GGA-PBEsol gives the (010) surface of Cs4PtO4 (space group C2/m) (9.9 Å film) a work function of 3.4 eV.
HSE12s gives a freestanding sheet of ZrSnTeS₃ (remark: doubtful: this k-mesh is coarse for a metal) a work function of 5.8 eV.
HSE gives the point defect Br(Se) in a sheet of CdPSe₂S (1 out of 12) (remark: doubtful) a work function of 5.7 eV.
HSE gives a (110)-oriented surface of VNi₅ (space group C2/m, no. 12) (6.3 Å thick film) a work function of 4.7 eV.